DFT results

Calculations on SrNi2P2(100) [I4/mmm] (7.8 Å thick) with PBEsol yield a density of states within about 0.2 eV of the Fermi level of 0.732 states/eV per atom.